DFT results

| crystal | space group | theory | remark | result |
|---|---|---|---|---|
| ScIn4N5 | I-4m2 | r²SCAN | - | hole effective mass m_h* harmonically averaged over directions 0.613 mₑ |
| half-Heusler PbPtZr | - | mTASK | - | hole effective mass m_h* harmonically averaged over directions 0.255 mₑ |
| Mg2Cd2SSe3 | P3m1 | LDA | - | hole effective mass m_h* harmonically averaged over directions 0.342 mₑ |
| ordered Mg₀.₅Hg₀.₅Te | P3m1, #156 | PBEsol | doubtful: the gap is so narrow that the bands may be inverted | hole effective mass m_h* harmonically averaged over directions 0.112 mₑ |
| NbO₁₀V₃ | Pm, #6 | SCAN+rVV10 | - | hole effective mass m_h* harmonically averaged over directions 2.498 mₑ |
| BaPb₃SSe₅Sr₂ | P1, #1 | r²SCAN | - | hole effective mass m_h* harmonically averaged over directions 0.385 mₑ; highest Gamma-point phonon wavenumber of the calculated cell 189.5 cm⁻¹; ΔH_mix relative to BaSr₂Pb₃S₆ (C2/m) and BaSr₂Pb₃Se₆ (C2/m) 3.590 meV per atom |
| K4Be4AsP3 | Imm2 | r²SCAN | - | hole effective mass m_h* harmonically averaged over directions 0.399 mₑ |
| AcLuNa₂Te₄ | P2/m, #10 | r²SCAN | - | hole effective mass m_h* harmonically averaged over directions 0.429 mₑ |
| LiOsSnV | F4̄3m, #216 | MS-PBEl | - | hole effective mass m_h* harmonically averaged over directions 0.545 mₑ |
| F₅InZr | Imm2, #44 | vdW-DF | - | hole effective mass m_h* harmonically averaged over directions 1.391 mₑ |
| HfTiN2Br2 | P2/m | MGGAC | - | hole effective mass m_h* harmonically averaged over directions 1.124 mₑ |
| NaO₈ScW₂ | I4̄, #82 | r²SCAN | doubtful | hole effective mass m_h* harmonically averaged over directions 2.103 mₑ |